Task: estimate the rev-vdW-DF2//r2SCAN+rVV10 result for HfCp(NMe2)3 adsorbed on bare hexagonal La2O3(0001) (associative (non-dissociative) adsorption at 0.83 nm⁻²) (remark: not checked against measurements).
Answer: adsorption energy (negative if bound) -1.71 eV

Task: estimate the optB88-vdW//rev-vdW-DF2 result for N2H4 adsorbed on Ir(111) precovered with 2.9 CH2CHCH2 per nm² (1.03 nm² cell) (remark: the same calculation in rev-vdW-DF2 missed its lab check on clean surfaces).
Answer: adsorption energy (negative if bound) -1.08 eV and change in adsorption energy from the clean surface (positive if weaker) 0.57 eV

Q: What does ωB97M-V//r2SCAN+rVV10 give for HCOOH adsorbed on bare wurtzite-phase ZnO(10-10) (associative (non-dissociative) adsorption at 0.75 nm⁻²) (remark: at best metastable, as a reacted form is lower in r2SCAN+rVV10)?
A: The adsorption energy (negative if bound) is -1.14 eV.

Task: estimate the optB88-vdW//rev-vdW-DF2 result for SiH2Cl2 adsorbed on Si-terminated TaSi2(10-12) precovered with 9.2 Cl per nm² (1.53 nm² cell) (remark: the same calculation in rev-vdW-DF2 missed its lab check on clean surfaces; the surface itself rearranges; the layer rearranges into a lower form than its reference; it may split as it lands; may include a further rebuilding of the surface; the layer is metastable).
Answer: adsorption energy (negative if bound) -0.43 eV